Simulation summary

crystal & space group & system & theory & remark & result \\
\hline
MgVCo4Ga2 & P4/mmm & - & PBEsol & - & N(E) within ~0.2 eV of E_F 0.819 states/eV per atom; degree of spin polarisation around E_F 40.89 %; highest spin magnetic moment among all atomic sites 0.242 μB \\
KLiSeO4 & Imm2 & Imm2 order & MACE-MPA-0 (machine-learned potential) & - & maximum zone-centre vibrational frequency of the computational cell 928.8 cm^-1; relative energy E_rel (reference: F-43m ordering) 196.8 meV per atom \\
tetragonal Ba2AuAg3Ge4 & P-4m2, tetragonal & under an applied pressure of 3 GPa & MS0 & - & N(E) within ~0.2 eV of E_F 0.453 states/eV per atom \\
orthorhombic CoPdZrSi2 & F222, orthorhombic & F222 atomic arrangement & HSE06 & doubtful: it includes the strain energy of another functional's geometry & relative energy E_rel (reference: I-4m2 ordering) -31.55 meV per atom \\
β-BaHfP2O8 & - & - & LDA & doubtful: it includes the strain energy of another functional's geometry & formation energy from the elements -3.1 eV atom⁻¹ \\
monoclinic BaSr2Mg3O6 & C2, monoclinic & - & PBEsol & - & orientationally averaged effective hole mass (harmonic average) 2.845 m0 \\
USn & R-3m & +0.8% uniaxial strain along [0001] & PBEsol+SOC & - & N(E) within ~0.2 eV of E_F 2.366 states/eV per atom; highest spin magnetic moment among all atomic sites 1.633 μB; largest orbital moment magnitude on any atom 0.796 μB \\
monoclinic Sc4AsSe4 & C2/m, monoclinic & - & r²SCAN & - & Se-site bond distance averaged over the first neighbor shell 2.721 Å \\
rhombohedral Sn2PSe2 & R-3m, rhombohedral & - & vdW-DF-cx & - & N(E) within ~0.2 eV of E_F 0.231 states/eV per atom \\
GaBPAs & R3m & +1.2% biaxial strain in the (0001) plane & r²SCAN & without LO-TO splitting & highest phonon wavenumber at q = 0 (without LO–TO splitting) 713 cm^-1 \\
monoclinic CoPtSe4 & C2/m, monoclinic & - & PET-OMat-S (machine-learned potential) & doubtful: it includes the strain energy of another functional's geometry & formation energy from the elements -0.3 eV atom⁻¹ \\
tetragonal NiGe & I4/mmm, tetragonal & - & SCAN & - & N(E) within ~0.2 eV of E_F 0.432 states/eV per atom; average v_F 6.136 10⁵ m/s \\